Computed values

We ran HSEsol on InGa4AlAs6 in Pmm2, No. 25 and found that its computed E_gap is 1.19 eV.
When ordered GaSe0.25S0.75 in Pm, No. 6 is calculated with rev-vdW-DF2, the total energy with respect to the Cm-ordered phase is -0.072 meV per atom.
When LiAg2Cl3 in Cmmm is calculated with HSE06 (remark: doubtful: it includes the strain energy of another functional's geometry), the total energy with respect to the I4/mmm-ordered phase is 0.320 meV per atom.
When Ta4N5 in I4/m, No. 87 is calculated with r2SCAN+rVV10, the density of electronic states g(E) within roughly 0.2 eV on either side of the Fermi level is 0.163 states/eV per atom.
When PbMg2Se2Te in Immm, No. 71 (uniaxially strained by +2.25% along [001]) is calculated with GLLB-SC, the electron effective mass m* is 0.37 m0.
We ran r²SCAN on YbZn in Pm-3m (on the lattice of YbPt) (remark: doubtful) and found that its average electron speed at the Fermi level is 2.704 10⁵ m/s.
We ran r²SCAN on MgAl2O4 spinel in Fd-3m (+1.5% uniaxial strain along [111]) (remark: doubtful: the k-mesh, or the interpolation on it, may be too coarse) and found that its photon energy at which the absorption coefficient reaches 10 μm⁻¹ is 6.631 eV.
We ran r²SCAN on CdIn2GeP4 in I-42m and found that its crystallographic density Dx is 4.642 g/cc, its average nearest-neighbor distance is 2.421 Å, its lattice constant a is 5.835 Å, its lattice constant c is 11.32 Å and its average distance from the P site to its 4 nearest neighbors is 2.505 Å.
When Sr2PtCu in P63/mmc, No. 194 ((0001) in-plane biaxial strain of +3%) is calculated with HSE06, the mean atomic volume is 34.1 Å3/atom.
When C3H12BN in R3m, No. 160 (under an applied pressure of 3 GPa) is calculated with r2SCAN+D3(BJ), the computed direct gap Eg,dir is 7.292 eV.
We ran r²SCAN on Hf5FeAg4 in P4/mmm, No. 123 and found that its density of electronic states g(E) within roughly 0.2 eV on either side of the Fermi level is 0.819 states/eV per atom, its spin polarization around the Fermi energy is 11.09 % and its maximum atom-resolved spin moment is 1.324 μ_B.
When ordered AgSnSi0.5Ge0.5Se4 in C2, No. 5 ((010) in-plane biaxial strain of -3%) is calculated with r²SCAN, the longest center-to-vertex distance in the Ge coordination polyhedron is 2.377 Å and the out-of-plane strain normal to (010) is 4.287 %.
When Sc5Sb4Se in I4/m (on the lattice of Sc5As4Se) is calculated with PBEsol, the density of electronic states g(E) within roughly 0.2 eV on either side of the Fermi level is 0.257 states/eV per atom.
When NiAgGa4 in P4/mmm, No. 123 is calculated with PBEsol+DMFT, the maximum long-time d-shell magnetic moment in the paramagnetic phase is 0.034 μ_B, the instantaneous d-shell moment (maximum over sites) is 0.970 μ_B and the quasi-particle mass in units of the bare band mass is 1.048.
When NbHfPt2Te8 in C2/m, No. 12 is calculated with r2SCAN+SOC, the density of electronic states g(E) within roughly 0.4 eV on either side of the Fermi level is 0.426 states/eV per atom.
When rutile TiO2 in P42/mnm is calculated with PBEsol, the mean electronic dielectric constant ε∞ is 7.957 and the mean long-wavelength refractive index is 2.821. When TiO2 (P42/mnm) is measured, the electronic permittivity is 7.37 (rutile, weighted mean over directions) and the refractive index is 2.7 (rutile, visible).